DFT results

the orthorhombic Ni2MnGe3(031) surface (space group Pnma) was studied in r²SCAN, where its E_vac − E_F equals 4.66 eV. Within r²SCAN+U+rVV10, monoclinic TiCuF6 (space group P2/c) is found to have an atomic volume of 12.1 Å^3/atom.